Computed values

Formula; Symmetry; Case; Method; Remark; Result
Sr2ZnO3; Pnma; -; r²SCANh+SOC; -; "calculated widest gap near the Fermi level 4.117 eV; calculated gap between filled and empty levels 4.117 eV"
Pd5AuIn3; P63/mcm; Zn substituting for Pd (14-fold site), 1 in 20; TM; -; density of states within about 0.4 eV of the Fermi level 0.367 states/eV per atom
YAgSe₂; P2₁2₁2₁; (001) facet, 6.8 Å thick; r²SCAN; -; ionization energy 6.4 eV
Pd₄Ni₂Pt₃; Fmm2; -; HISS; -; calculated band gap 0.0 eV
GdAgSi; P-62m; -; r²SCAN; -; bulk modulus 91 GPa
rocksaline MgMoN₂; -; molybdenum-site gold, sublattice concentration 1/8; LDA; doubtful; "net spin moment of the cell 0.248 μB; largest spin moment on one atom 0.034 μB"
V₃MnO₈; C2; -; HISS; not the ground state; largest spin moment on one atom 4.056 μB
Sn₄BiTe₅; I4/m; (110) facet, 7.0 Å thick; PET-MAD-S 1.6 (machine-learned potential); -; surface energy 0.3 J/m2